Simulation summary

Crystal & Symmetry & System & Theory & Remark & Defect formation enthalpy ΔH$_{f}$ [eV] \\
\hline
Y$_{8}$PtSe$_{3}$S$_{4}$ & R-3m & neutral selenium monovacancy (V$_\text{Se}$), 32-atom supercell, referenced to the pure elements & LDA & doubtful: it includes the strain energy of another functional's geometry & 4.5 \\
CsFeMo2O8 & P-3 & neutral Mo vacancy, 36-atom cell, from the pure elements & HSE06 & not the ground state; doubtful: it includes the strain energy of another functional's geometry & 11.5 \\
Rb2TeBr4I2 & I4/m & neutral I vacancy, 36-atom cell, from the pure elements & SevenNet-l3i5 (machine-learned potential) & - & 0.6 \\
Fe$_{4}$CoGe$_{2}$ & R-3m & neutral antisite cobalt on the iron sublattice (Co$_\text{Fe}$) (next to 3 Co, 7 Fe and 4 Ge), 28-atom supercell, referenced to the pure elements & r2SCAN & - & -0.3 \\